Calculated properties

C13H16ClCuN3O3 in P-1 by r2SCAN+rVV10 shifted to the HSE06 gap -> refractive index at long wavelengths 1.76, electronic permittivity 3.09, refractive index at 589 nm 1.80, birefringence at long wavelengths 0.379, birefringence at 589 nm 0.427, Abbe number 24
Al2B28Sr in P1 by r2SCAN shifted to the HSE06 gap -> refractive index at long wavelengths 2.97, electronic permittivity 8.83, refractive index at 589 nm 3.17, birefringence at long wavelengths 0.079, birefringence at 589 nm 0.066, onset of direct absorption at 1 per μm 1.81 eV
CdLi2O12P4 in Pnma by r2SCAN shifted to the HSE06 gap -> refractive index at long wavelengths 1.59, electronic permittivity 2.54, refractive index at 589 nm 1.61, birefringence at long wavelengths 0.026, birefringence at 589 nm 0.026, Abbe number 79
Ba2FeO4 in Pnma by r2SCAN+U shifted to the HSE06 gap -> refractive index at long wavelengths 2.05, electronic permittivity 4.22, refractive index at 589 nm 2.21, birefringence at long wavelengths 0.132, birefringence at 589 nm 0.231, onset of direct absorption at 1 per μm 2.49 eV